| Compound | Space group | Case | Theory | Bader charge on Sc at the saddle point [e] | Local magnetic moment on Sc in the transition state [Bohr magnetons] | Defect relaxation volume in the saddle-point configuration [Å³] | Shortest Sc-N interatomic distance at the saddle point [Å] | Shortest Sc-Hf interatomic distance at the saddle point [Å] |
|---|---|---|---|---|---|---|---|---|
| cubic HfN (hafnium nitride) | Fm3̄m | vacancy-assisted scandium migration, Hf-site substitutional–vacancy pair, vacancy also on the Hf site | DFT (r2SCAN) | 1.60 | 0 | 3.9 | 2.15 | 2.64 |